When LiHTe (No. 26) (+1.5% biaxial strain in the (100) plane) is calculated with DFT-PBEsol, the longest Li bond length in the first coordination shell is 2.815 Å and the strain perpendicular to the (100) plane is -1.502 %.

When Li4CrFe3O8 (lithium chromium iron oxide) (No. 10) (-2.4% biaxial strain in the (001) plane) is calculated with DFT-r2SCAN, the longest Li bond length in the first coordination shell is 2.122 Å and the strain perpendicular to the (001) plane is 1.219 %.

When RbLiH2Br2Cl2 (No. 5) (-1.2% uniaxial strain along [010]) is calculated with DFT-HSE06, the longest Li bond length in the first coordination shell is 2.526 Å.